MnRhZn2 (space group P4/mmm) / HSEsol / theoretical energy band gap: 0.00 eV
Ag2CuMgSc4 (space group No. 38), 1/1 SL / PBEsol / theoretical energy band gap: 0.00 eV
SSe6TeZr4 (space group No. 6) / LDA / theoretical energy band gap: 0.00 eV
CaCu4O6Pb (space group No. 25), 1/1 SL / HSE06 / theoretical energy band gap: 0.00 eV